DFT results

With optB88-vdW, we obtain for tetragonal Au4Cd6NiPt (I4/mmm) a density of states within about 0.4 eV of the Fermi level of 0.367 states/eV per atom. With r2SCAN+SOC, we obtain for Ga incorporated on the Au sublattice (Ga_Au) in tetragonal AuPt6W (P4/mmm) (1 in every 4 substituted) a density of states within about 0.4 eV of the Fermi level of 0.614 states/eV per atom. Calculations on Cu incorporated on the Pt sublattice (Cu_Pt) (site 1 of 3) in orthorhombic Al3Pt4SnY2 (C222) (1 in every 12 substituted) with GGA-PBEsol yield a density of states within about 0.4 eV of the Fermi level of 0.492 states/eV per atom. Calculations on Sc4RuCu2Ga (R-3m) with r²SCAN yield a density of states within about 0.4 eV of the Fermi level of 0.555 states/eV per atom. With r²SCAN, we obtain for hexagonal Ge2IrMg4Pd (P-6m2) a density of states within about 0.4 eV of the Fermi level of 0.173 states/eV per atom. Calculations on a neutral As-on-P antisite (As_P) in rhombohedral ordered AlP0.5As0.5 (R-3m) (32-atom simulation cell) with LDA yield a density of states within about 0.4 eV of the Fermi level of 0.330 states/eV per atom. With r²SCAN, we obtain for a neutral Bi-on-Sc antisite (Bi_Sc) in orthorhombic BiO8Sc2W (Cmmm) (24-atom simulation cell) a density of states within about 0.4 eV of the Fermi level of 0.042 states/eV per atom. With HSE12s, we obtain for trigonal AgNi2Te3 (P-3m1) a density of states within about 0.4 eV of the Fermi level of 0.177 states/eV per atom. With SOGGA, we obtain for a neutral Ru vacancy defect (Vac_Ru) in tetragonal BaP2RhRu (I-4m2) (25-atom simulation cell) a density of states within about 0.4 eV of the Fermi level of 0.444 states/eV per atom. With HSE, we obtain for Ba incorporated on the La sublattice (Ba_La) in tetragonal AuIn8La2 (P4/mmm) (1 in every 8 substituted) a density of states within about 0.4 eV of the Fermi level of 0.369 states/eV per atom. Calculations on Si incorporated on the Sb sublattice (Si_Sb) (next to 4 Sb and 6 Zr) in tetragonal Sb4Zr3 (I4/mmm) (25% Si-doped) with r2SCAN+SOC yield a density of states within about 0.4 eV of the Fermi level of 0.494 states/eV per atom. Calculations on inverse Heusler Mn2CoGa (F-43m) with rev-vdW-DF2 (remark: doubtful) yield a density of states within about 0.4 eV of the Fermi level of 0.548 states/eV per atom, a spin polarisation near the Fermi level of 57.11 % and a largest spin moment on one atom of 2.522 μB.